Computed values

Calculations on SiH3Cl adsorbed on clean Si0.5Ge0.5(100)-p(2×2) with buckled dimers (1.22 nm² cell) with HSE06-D3(BJ)//r2SCAN+rVV10 (remark: not checked against measurements; one random arrangement of the alloy) yield an adsorption energy for molecular (undissociated) adsorption, negative if favourable of -0.60 eV. With ωB97M-V//ωB97X-D3(BJ), we obtain for gaseous SiF3(NH2) (name: aminotrifluorosilane) (remark: not checked against measurements) an ionization energy without geometry relaxation of 11.46 eV and an adiabatic IE of 10.67 eV. With rev-vdW-DF2, we obtain for CC(C)NH2 adsorbed on the Co (0001) facet (remark: this method missed its lab check) an E_form (ref. CH4(g), NH3(g), H2(g)) of 4.23 eV. Calculations on an N dangling bond (backed by two Si) near the interface of nitrided SiO2 on Si0.75Ge0.25(110) strained to Si (0.3 Å into the amorphous SiO2 from interface 2, total charge 0, reaction: N-H → bare N + H in a nearby bond) with HSE06 + transition-state theory with a kT/h prefactor (remark: one path at one site in one model; the atom ends bonded to another, not bare; the bonds that change differ from those named; not checked against measurements) yield a log10 k_−1 (k_−1 in s⁻¹, reverse step, ZPE-corrected) at 125 °C of -17.2 and a log10 k_−1 (k_−1 in s⁻¹, reverse step, ZPE-corrected) at 400 °C of -4.7. Calculations on the reaction Ga(C2H5)3(g) → Ga(C2H5)2* + C2H5* (dissociative adsorption) at the two atoms of one dimer (bare Si and bare Si) on Cl-terminated Si(001)-(2×1) except at the reaction site (2.36 nm² cell) with r2SCAN+rVV10 yield a d_Ga-Si (new bond, final state) of 2.47 Å and a d_C-Si (new bond, final state) of 1.89 Å. Calculations on Nb(CH3)Cl2(a) → Nb(CH3)Cl(a) + Cl(a) on the Si-terminated (10-12) face of NbSi2 with r2SCAN+rVV10//rev-vdW-DF2 (remark: the same calculation in rev-vdW-DF2 missed its lab check; the surface itself rearranges) yield an E_a from the adsorbed reactant of 0.71 eV. With ωB97M-V//ωB97X-D3(BJ), we obtain for the gas-phase dissociative ionization e⁻ + ZrCp(NH2)3 → ZrCp(NH2)2⁺ + NH2 + 2 e⁻ (remark: not checked against measurements) a minimum energy thermochemically required for the reaction at 0 K of 9.62 eV. Calculations on the gas-phase dissociative ionization e⁻ + SbMe2(iPr) → SbMe2⁺ + iPr + 2 e⁻ with r2SCAN-D4//ωB97X-D3(BJ) (remark: not checked against measurements) yield a minimum energy thermochemically required for the reaction at 0 K of 9.58 eV.